Within DFT-PBEsol, Co6WTi [P-6m2] is found to have a ΔEf of -0.23 eV atom⁻¹.
ordered SrTi0.5Zr0.5O3 [P4/mmm] was studied in DFT-r2SCAN, where its ΔEf equals -3.53 eV atom⁻¹.
Within rev-vdW-DF2, Tl2MgC2 [P-3m1] is found to have a ΔEf of 1.24 eV atom⁻¹.
Within PET-OMAD-S+D3(BJ) (machine-learned potential), ordered InTe0.5Se0.5 [R3m] is found to have a ΔEf of -0.30 eV atom⁻¹.
HfGe3O8 [P2] was studied in MACE-MPA-0 (machine-learned potential), where its ΔEf equals -2.21 eV atom⁻¹.
ordered In0.4Ga0.6Sb [R3m] was studied in DFT-r2SCAN, where its ΔEf equals -0.21 eV atom⁻¹.
MgCdZn2O4 [Pm] was studied in DFT-PBEsol (remark: doubtful: it includes the strain energy of another functional's geometry), where its ΔEf equals -1.62 eV atom⁻¹.
Within DFT-r2SCAN, ordered Si1.5Ge0.5C [P3m1] (remark: doubtful: it includes the strain energy of another functional's geometry) is found to have a ΔEf of 0.19 eV atom⁻¹.